When V_N near the Si3N4/Si(001) interface (interface 2, depth 2.3 Å into a-Si3N4, 3 silicon neighbors) is calculated with HSE06 (remark: one site in one model; the carrier is trapped on other atoms nearby; its rebonding leaves an atom further out short of a bond; this method missed its lab check), the isotropic hyperfine coupling constant A_iso of the 29Si nucleus with the most spin density, charge state 0 is -464.1 MHz.